DFT results

formula, space group, method, remark, ΔEf [eV/atom]
Sn3STe2, Cm, r²SCAN, -, -0.30
Nb5Co, Cmmm, HSE, -, 0.11
barium praseodymium scandium oxide BaPr2Sc2O7, "I4/mmm, no. 139", MACE-MPA-0 (machine-learned potential), -, -3.46
Co-Mn compound Co3Mn, "P-6m2, no. 187", SevenNet-0 (machine-learned potential), -, 0.03
Mn3CoNi4, I4/mmm, r²SCAN, doubtful: it includes the strain energy of another functional's geometry, -0.01
ZnGeO3, "Amm2, no. 38", LDA, -, -1.70
Ca3Mg3In2Ga, P-62m, AM05, -, -0.34
SnMo2S4Te2, Cm, MS-PBEl, doubtful: it includes the strain energy of another functional's geometry, -0.38